Calculated properties

Formula & Symmetry & Functional & Remark & Result \\
\hline
Ruddlesden-Popper Ba2ZrO4 & I4/mmm & ensemble Monte Carlo (on r²SCAN's valleys corrected by HSE06) & still rising where the simulation ends & maximum electron drift velocity (T = 600 K) 0.735 10⁷ cm/s \\
RbNaZn3O4 & Cm & ensemble Monte Carlo (on r²SCAN's valleys corrected by HSE06) & - & maximum electron drift velocity (T = 600 K) 1.637 10⁷ cm/s; field E at which electron v$_{d}$ reaches 90% of v$_{max}$ at 600 K 340 kV/cm; Monte Carlo electron mobility along the field at 600 K 50 cm²/Vs; field strength at which the electron velocity peaks at 600 K 460 kV/cm; mean electron energy ⟨E⟩ (F = 100 kV/cm, T = 600 K) 0.090 eV; mean electron velocity over the first 50 nm of travel (E = 100 kV/cm, T = 600 K) 0.46 10⁷ cm/s \\